DFT results

formula	space group	functional	result
EuOs4Sb12	Im-3	HSEsol	spin moment per Eu atom 6.96 μB; spin moment per Os atom 0.00 μB
orthorhombic Eu3In2P4	#58	PBE0	spin moment per Eu atom 6.90 μB
tetragonal europium(II) tungstate	#88	PBE	spin moment per Eu atom 6.62 μB; spin moment per W atom 0.07 μB
EuPO4	P21/c	r²SCAN+D3	spin moment per Eu atom 6.00 μB